Computed values

Ti6Sn2As (P-62m) by r2SCAN → R at λ = 450 nm 50 %, R at λ = 550 nm 45 %, R at λ = 633 nm 51 %, R at λ = 650 nm 54 %
LiSrYS3 (C2/m) by r2SCAN → average Li Bader charge 0.90 e, average Sr Bader charge 1.54 e, average Y Bader charge 2.03 e, average S Bader charge -1.49 e